DFT results

We ran r²SCAN on SrMgPdGa in R3m, #160 and found that its reflectance (450 nm) is 47 %, its reflectance (550 nm) is 60 %, its reflectance (633 nm) is 60 % and its reflectance (650 nm) is 61 %.
When MgHf2Ga2 in P4/mbm, #127 is calculated with r²SCAN, the mean Bader charge (Mg) is 1.52 e, the mean Bader charge (Hf) is 1.12 e and the mean Bader charge (Ga) is -1.88 e.
We ran HSE06 on Cu2RhO2(SeO4) in C2/c, #15 and found that its sizes of the largest moments within atomic spheres (Cu) is 0.62 μB.
When HfTi2NbN4 in P2/m, #10 is calculated with r²SCAN, the states at the Fermi level per eV per atom of its element (Hf 5d) is 0.29, the states at the Fermi level per eV per atom of its element (Ti 3d) is 0.79, the states at the Fermi level per eV per atom of its element (Nb 4d) is 0.85 and the states at the Fermi level per eV per atom of its element (N 2p) is 0.12.
We ran r²SCAN on ZrCrAl5 in P4/mmm, #123 (remark: metallic, and in good metals electrons carry most of the heat) and found that its bulk over shear modulus is 1.49, its longitudinal sound speed is 6.98 km/s, its transverse sound speed is 4.15 km/s, its mean sound speed is 4.60 km/s, its Debye temperature is 530 K and its minimum lattice thermal conductivity is 1.3 W/(m K).
When BaSn2 in I41/amd is calculated with r²SCAN, the formation energy is -0.63 eV per atom.
We ran r2SCAN+U shifted to the HSE06 gap on Li2Ni(CO3)2 in P2_1/c, #14 and found that its refractive index at long wavelengths is 1.64, its electronic permittivity is 2.70, its refractive index at 589 nm is 1.66, its birefringence at long wavelengths is 0.189, its birefringence at 589 nm is 0.200 and its Abbe number is 53.
We ran r²SCAN on Pd6In2H in Fm-3m and found that its states at the Fermi level per eV per atom of its element (Pd 4d) is 0.47, its states at the Fermi level per eV per atom of its element (In 5s) is 0.15, its states at the Fermi level per eV per atom of its element (In 5p) is 0.099 and its states at the Fermi level per eV per atom of its element (H 1s) is 0.065.
When Y2ZrIn3 in P4/mmm is calculated with r²SCAN, the field gradient Vzz (Y) is -0.08 ×10²¹ V/m², the field gradient's asymmetry (Y) is 0.00, the field gradient Vzz (Zr) is 4.61 ×10²¹ V/m², the field gradient's asymmetry (Zr) is 0.00, the quadrupole coupling size (Zr) is 19.6 MHz and the highest NQR line (Zr) is 5.88 MHz.
When Li2SrTiS4 in I-42m is calculated with r²SCAN, the calculated band gap is 2.18 eV.
When C6H5O3N in P21/m is calculated with HSE06, the calculated band gap is 3.66 eV.
When Zr2Ru5GeSi2 in P4/mbm, #127 is calculated with r²SCAN, the plasma frequency is 2.41 eV, the rms Fermi velocity is 3.55 ×10⁵ m/s, the resistivity times mean free path is 33.7 ×10⁻¹⁶ Ω m², the lowest plasma frequency is 1.14 eV, the highest plasma frequency is 3.85 eV and the resistivity times mean free path along best axis is 14.7 ×10⁻¹⁶ Ω m².
We ran r2SCAN+rVV10 shifted to the HSE06 gap on C5H9N3O in P21/c and found that its refractive index at 589 nm (at 7° from a) is 1.66, its refractive index at 589 nm (along b) is 1.71 and its refractive index at 589 nm (nearly perpendicular to the ab plane) is 1.80.
We ran r2SCAN+rVV10 on Tl3Cd2I7 in Pbam, #55 and found that its gap slope with pressure is -141 meV/GPa, its calculated gap slope with log volume is 2.40 eV, its calculated least direct gap slope with log volume is 1.34 eV and its hydrostatic bulk modulus is 17.0 GPa.
When MnRhIr2 in P4/mmm, #123 is calculated with r²SCAN (remark: metallic, and in good metals electrons carry most of the heat), the bulk over shear modulus is 1.81, the longitudinal sound speed is 5.32 km/s, the transverse sound speed is 3.00 km/s, the mean sound speed is 3.34 km/s, the Debye temperature is 414 K and the minimum lattice thermal conductivity is 1.1 W/(m K).
When Tl5OCl2F in Cmc2_1, #36 is calculated with r2SCAN+rVV10, the volume is 25.7 Å³ per atom.